r2SCAN+U run on Cs2Fe2P3O8F7 in Aea2 finished: O 2p electron count per atom (filled states) = 5.1, mean energy of the filled oxygen 2p states measured from the valence band edge = -2.77 eV, F 2p electron count per atom (filled states) = 5.6, mean energy of the filled fluorine 2p states measured from the valence band edge = -4.11 eV
r2SCAN run on Pt7In3 in C2/m finished: minimum Pt–In interatomic distance = 2.75 Å
r2SCAN run on Sc6C2Sb3 in No. 139 finished: avg. Bader charge (Sc) = 1.61 e, avg. Bader charge (C) = -2.11 e, avg. Bader charge (Sb) = -1.81 e
r2SCAN run on Li3BrCl2 in No. 43 finished: avg. Bader charge (Li) = 0.90 e, avg. Bader charge (Br) = -0.89 e, avg. Bader charge (Cl) = -0.91 e
r2SCAN+rVV10 run on GdAlCl6 in No. 5 finished: local magnetic moment on Gd = 6.94 μB
r2SCAN+SOC run on skutterudite Sn3Ir2S3 in R-3 finished: VB spin splitting = 0.00 meV, valence-band spin-splitting strength α_v = 0.00 eV Å, CB spin splitting = 0.00 meV, spin-splitting coefficient α_CB = 0.00 eV Å
r2SCAN run on Ba2IrH5 in I4mm finished: minimum Ir–H interatomic distance = 1.69 Å, minimum Ba–H interatomic distance = 2.83 Å
r2SCAN+U run on BiScCr2O6 in No. 146 finished: in-plane (ab) electron effective mass = 2.1 m0, electron mass parallel to the c-axis = 1.9 m0
r2SCAN+rVV10 run on LiSc2Br6 in C2/c finished: lithium electric field gradient (V_zz) = 0.048 ×10²¹ V/m², η of the EFG at Li = 0.02, magnitude of C_Q(Li) = 0.046 MHz, frequency of the uppermost Li NQR line = 0.023 MHz, scandium electric field gradient (V_zz) = 2.37 ×10²¹ V/m², η of the EFG at Sc = 0.69
r2SCAN run on LiCa3RuO6 in No. 167 finished: 11 component of the elastic stiffness tensor in Voigt notation = 200 GPa, 12 component of the elastic stiffness tensor in Voigt notation = 88.5 GPa, 13 component of the elastic stiffness tensor in Voigt notation = 57.2 GPa, 33 component of the elastic stiffness tensor in Voigt notation = 218 GPa, 44 component of the elastic stiffness tensor in Voigt notation = 63.7 GPa, 14 component of the elastic stiffness tensor in Voigt notation = -0.1 GPa
r2SCAN run on Pd4GeP in No. 62 finished: mean Bader atomic volume of palladium = 15.4 Å³, mean Bader atomic volume of germanium = 13.3 Å³, mean Bader atomic volume of phosphorus = 13.0 Å³
r2SCAN+rVV10 run on TlBeGaBr4 in P21/m finished: b-axis electron effective mass = 0.48 m0, effective mass of electrons at an angle of 6° to [10−1] = 0.50 m0, effective electron mass at 22° to the a* axis = 0.81 m0
r2SCAN+rVV10 run on C12H12CdO6 in No. 15 finished: hole mass 8° off the ab-plane normal = 3.0 m0, m_h* along b = 8.3 m0, effective mass of holes at 8° to the a-axis = 31 m0
HSE06 run on Rb3Ho3HfS8 in No. 166 (remark: 4f levels left out) finished: computed band gap E_g = 2.85 eV
r2SCAN run on cubic Laves phase GdAl2 finished: reflectance at a wavelength of 450 nm = 55 %, reflectance at a wavelength of 550 nm = 56 %, reflectance at a wavelength of 633 nm = 59 %, reflectance at a wavelength of 650 nm = 60 %
r2SCAN+U run on iron(II) selenate in No. 62 finished: energy above the convex hull = 76 meV atom⁻¹, ρ_calc = 4.24 g/cc